- SnB2O3F2 (space group P31m), Sb on Sn's site: r2SCAN+rVV10 with HSE06 band edges (remark: further charges may be stable) trap level Et − Ev (+/0) 3.51 eV, trap depth Ec − Et (+/0) 2.30 eV, trap level Et − Ev (0/3-) 4.30 eV, trap depth Ec − Et (0/3-) 1.50 eV
- GeO6S2 (space group No. 14), As substituting for Ge, in the growth environment that most promotes this defect: r2SCAN with HSE06 band edges charge-state +1 formation energy (EF at the VB maximum) -0.99 eV, charge-state 0 formation energy (EF at the VB maximum) 2.00 eV, charge-state -1 formation energy (EF at the VB maximum) 4.68 eV
- silicon (Si), S interstitial migration, q = 0: r2SCAN migration barrier in all three dimensions 1.48 eV
- high-temperature monoclinic bismuth phosphate, N substituting for O, crystallographic site 2e at (0.76, 0.25, 0.32), synthesis conditions most favoring the defect: r2SCAN with HSE06 band edges charge-state +1 formation energy (EF at the VB maximum) 1.79 eV, charge-state 0 formation energy (EF at the VB maximum) 2.61 eV, charge-state -1 formation energy (EF at the VB maximum) 4.29 eV
- holmium telluride Ho2Te5 (space group No. 63): r2SCAN+rVV10 (remark: 4f levels left out) area-normalized exfoliation energy 23.5 meV/Å^2, exfoliation energy 32 meV atom⁻¹, monolayer density of states at the Fermi level 0.15 per eV per atom, monolayer work function 4.88 eV, out-of-plane distance between a layer's outermost nuclei 17.89 Å
- MgGa2 (space group P63/mmc), (0001) surface, ending in half a plane of Mg over Ga: r2SCAN surface formation energy 0.89 J m-2
- calcium iridium silicide Ca2Ir2Si (space group No. 15), (001) surface, top layer Si, then Ca and, on the other side, top layer Ca, then Ir: r2SCAN surface energy averaged over both terminations 1.45 J m-2, average tensile surface stress (τ11 + τ22)/2 1.9 N/m
- GaN (space group P63mc), Br migration by the interstitial mechanism, wurtzite, charge -1: r2SCAN energy barrier for three-dimensional migration 1.38 eV
- barium scandium tantalum oxide Ba3Sc2TaO9 (space group No. 164), (10-10) surface, top layer half a plane of O, then BaScO, 2 O and BaTaO: r2SCAN workfunction 5.46 eV
- LaCo0.5Ru0.5Si (space group P4/nmm), random alloy: r2SCAN+rVV10 average sphere-integrated spin moment magnitude per Co atom 0.09 μ_B
- cubic Laves phase Be2Nb, (110) surface, top layer half a plane of Be, then NbBe: r2SCAN workfunction 4.53 eV
- Ba2O2Sb2Se3 (space group No. 12), (001) surface, top layer half a plane of Se, then Sb, Se and O, from the bulk band edges: r2SCAN+rVV10 VBM depth below vacuum 5.09 eV